First-principles data

Formula, Theory, Remark, High-frequency relative permittivity (ε∞), Static dielectric constant
amorphous Sn66Zn34 oxide, r2SCAN+rVV10, a learned potential made the glass, 4.28, 14.0